Task: estimate the r²SCAN+rVV10 with HSE06 band edges result for a film of WSe2 (0001) on CaO (100).
Answer: VBM of WSe2 relative to CaO 0.302 eV and CBM of WSe2 relative to CaO -3.59 eV

Task: estimate the r²SCAN+rVV10 with HSE06 band edges result for Fm-3m CaO(100) on Fm-3m LiBr(100).
Answer: VBM of CaO relative to LiBr 1.14 eV and CBM of CaO relative to LiBr 0.324 eV

Task: estimate the r²SCAN+rVV10 with HSE06 band edges result for Pnma BaCu2Se2(100) on I-42d AgAlSe2(110).
Answer: VBM of BaCu2Se2 relative to AgAlSe2 0.598 eV and CBM of BaCu2Se2 relative to AgAlSe2 -0.0244 eV

Q: What does r²SCAN+rVV10 with HSE06 band edges give for a film of ScPdSb (100) on TiO2 (100) [P42/mnm], lattice match 2?
A: The VBM of ScPdSb relative to TiO2 is 3.31 eV and the CBM of ScPdSb relative to TiO2 is 0.333 eV.